{"compound": "VPdAu2", "space_group": "P21/m, no. 11", "method": "r2SCAN", "n(V 3d) per atom summed over filled states": 3.8, "DOS-weighted average of E − E_F over occupied V 3d states [eV]": -1.63, "n(Pd 4d) per atom summed over filled states": 9.3, "DOS-weighted average of E − E_F over occupied Pd 4d states [eV]": -2.96, "n(Au 5d) per atom summed over filled states": 9.7, "DOS-weighted average of E − E_F over occupied Au 5d states [eV]": -4.73}
{"compound": "Ba2LaReO6", "space_group": "Fm-3m, no. 225", "method": "r2SCAN", "n(Ba 5p) per atom summed over filled states": 5.9, "DOS-weighted average of E − E_F over occupied Ba 5p states [eV]": -13.72, "n(La 5d) per atom summed over filled states": 1.4, "DOS-weighted average of E − E_F over occupied La 5d states [eV]": -4.71, "n(La 4f) per atom summed over filled states": 0.3, "DOS-weighted average of E − E_F over occupied La 4f states [eV]": -3.83}
{"compound": "AgSbBr4", "space_group": "C2/c, no. 15", "method": "r2SCAN+rVV10", "n(Ag 4d) per atom summed over filled states": 9.9, "mean energy of the filled silver 4d states measured from the valence band edge [eV]": -2.50, "n(Sb 5s) per atom summed over filled states": 1.9, "mean energy of the filled antimony 5s states measured from the valence band edge [eV]": -8.05, "n(Sb 5p) per atom summed over filled states": 2.2, "n(Br 4p) per atom summed over filled states": 5.4}
{"compound": "Hf2Ti3As2", "space_group": "C2/m, no. 12", "method": "r2SCAN", "n(Hf 5d) per atom summed over filled states": 3.2, "DOS-weighted average of E − E_F over occupied Hf 5d states [eV]": -1.95, "n(Ti 3d) per atom summed over filled states": 3.0, "DOS-weighted average of E − E_F over occupied Ti 3d states [eV]": -1.53, "n(As 4s) per atom summed over filled states": 1.5, "DOS-weighted average of E − E_F over occupied As 4s states [eV]": -12.21}
{"compound": "CaPt4Tl", "space_group": "F-43m", "method": "r2SCAN", "n(Pt 5d) per atom summed over filled states": 9.1, "DOS-weighted average of E − E_F over occupied Pt 5d states [eV]": -3.08, "n(Tl 6s) per atom summed over filled states": 1.7, "DOS-weighted average of E − E_F over occupied Tl 6s states [eV]": -5.93, "n(Tl 6p) per atom summed over filled states": 1.8, "DOS-weighted average of E − E_F over occupied Tl 6p states [eV]": -3.93}
{"compound": "Ba5Si4", "space_group": "C2/m, no. 12", "method": "r2SCAN", "n(Ba 5p) per atom summed over filled states": 6.0, "DOS-weighted average of E − E_F over occupied Ba 5p states [eV]": -14.18, "n(Si 3p) per atom summed over filled states": 3.8, "DOS-weighted average of E − E_F over occupied Si 3p states [eV]": -1.89}
{"compound": "PaSe5", "space_group": "Cmcm", "method": "r2SCAN+rVV10", "n(Pa 6d) per atom summed over filled states": 2.8, "n(Pa 5f) per atom summed over filled states": 1.6, "DOS-weighted average of E − E_F over occupied Pa 5f states [eV]": -2.09, "n(Se 4p) per atom summed over filled states": 4.1, "DOS-weighted average of E − E_F over occupied Se 4p states [eV]": -3.31}
{"compound": "CsAgRu2O8", "space_group": "R-3, no. 148", "method": "r2SCAN", "n(Cs 5p) per atom summed over filled states": 6.0, "DOS-weighted average of E − E_F over occupied Cs 5p states [eV]": -7.88, "n(Ag 4d) per atom summed over filled states": 9.6, "DOS-weighted average of E − E_F over occupied Ag 4d states [eV]": -3.02, "n(Ru 4d) per atom summed over filled states": 5.3, "DOS-weighted average of E − E_F over occupied Ru 4d states [eV]": -6.75}